Crystal; Case; Method; Remark; Core-level C 1s binding-energy shift (relative to C bonded to H and 2 C in gaseous PhSH, 1.39 and 1.40 Å from its heavy neighbours) [eV]
amorphous Al2O3 bearing 7.2 OH groups per square nanometer; "C atom (in a molecule with no bond to the surface; bonded to H and 2 C; one of 5 alike) of intact adsorbed PhSH, coverage 0.90 per nm²"; HSE06 ΔSCF on r2SCAN+rVV10 geometries; "not checked against measurements; one small patch, and a learned potential made the glass; the surface is metastable, as it has a lower form"; -0.16